Formula	Symmetry	Method	Energy relative to the P63 order [meV/atom]
GeSiO4	P312	PBEsol	-0.570